Simulation summary

HSE06 + SOC predicts that free holes in BaH<sub>2</sub> [Pnma, orthorhombic] has a (PF/τ)_max (300 K) of 8.7 ×10¹⁰ W/(m K² s), a (PF/τ)_max (600 K) of 19 ×10¹⁰ W/(m K² s) and a (PF/τ)_max (900 K) of 28 ×10¹⁰ W/(m K² s).
HSE06 + SOC predicts that mobile electrons in Al<sub>2</sub>C<sub>3</sub>N<sub>6</sub> [R-3c, rhombohedral] has a (PF/τ)_max (300 K) of 4.1 ×10¹⁰ W/(m K² s), a (PF/τ)_max (600 K) of 12 ×10¹⁰ W/(m K² s) and a (PF/τ)_max (900 K) of 23 ×10¹⁰ W/(m K² s).
DFT-r2SCAN gives α-VLi<sub>7</sub>N<sub>4</sub> (at T = 600 K) a κ<sub>lat</sub> (a axis) of 2.9 W m-1 K-1, a lattice thermal conductivity κ<sub>l</sub> in the b direction of 2.9 W m-1 K-1 and a κ<sub>L</sub> along c of 3.7 W m-1 K-1.
DFT-r2SCAN gives RuCa<sub>3</sub>O<sub>6</sub> [P2<sub>1</sub>/c, monoclinic] (at T = 300 K) a lattice contribution to the thermal conductivity of 3.0 W m-1 K-1, an isotopically pure lattice thermal conductivity of 3.0 W m-1 K-1, a κ<sub>lat</sub> (grain size 100 nm) of 2.4 W m-1 K-1, a lattice thermal diffusivity of 1.1 mm²/s, a C<sub>V</sub> of 2.63 MJ/(m³ K) and a heat-capacity-weighted relative anharmonic linewidth (% of phonon frequency) of 3.3.